First-principles data

[DD-PBE0 on HSE06 geometries] monoclinic zirconium(IV) oxide [P21/c], Pd(Zr) center, charge -3, spin 1/2, about C1 symmetry, nucleus: Pd with 4 O at 2.09 to 2.26 Å, part of the defect and with the most spin: site spin magnetisation (Voronoi-cell integration) = 0.754 electrons
[DD-PBE0 on HSE06 geometries] monoclinic hafnium(IV) oxide [P21/c], N(O)–Ti(Hf) pair, charge 0, spin 1/2, on the O site with 3 Hf at a mean 2.08 Å, about C1 symmetry, nucleus: Hf with 6 O at 2.04 to 2.24 Å and 1 N at 2.16 Å, 2.16 Å from the atom with the most spin (remark: this charge is never the stable one): site spin magnetisation (Voronoi-cell integration) = 0.004 electrons